| Crystal | Symmetry | System | Method | Remark | DOS within ~0.4 eV of EF [states/eV per atom] |
|---|---|---|---|---|---|
| NiAs-type AlP | P63/mmc | N substituting for P, 1 in 24 | WC | doubtful | 0.198 |